Simulation summary

The band of the bend of OH bonded to Si (mixed with the bend of CH bonded to two C and Ru; 2 modes per cell) at the reacting site after the step O-H* + Ru(EtCp)(dmpd) → O-Ru(EtCp)* + Hdmpd (dmpd = 2,4-dimethylpentadienyl) on α-cristobalite SiO2(101) surface with 4.9 single silanol groups per nm² (1.6 nm² per periodic cell) was studied in GGA-PBEsol (remark: not checked against measurements; the product may have lower forms; rough, from few k-points), where its IR intensity per cell summed over both in-plane directions equals 21 km/mol.

Within rev-vdW-DF2, the band of the symmetric Si-Cl stretch of Cl bonded to Si (mixed with the Ge-Si stretch of Si bonded to three Cl and Ge; skeletal bend at Si bonded to three Cl and Ge; one mode per cell) at the reacting site after the step SiCl2(g) + Cl* → SiCl3* (at a surface Ge atom next to Si) on Cl-passivated Si(001)-2×1 (2.4 nm² per periodic cell) (remark: not checked against measurements; the product may have lower forms) is found to have an infrared intensity per cell for polarization perpendicular to the surface of 17 km/mol.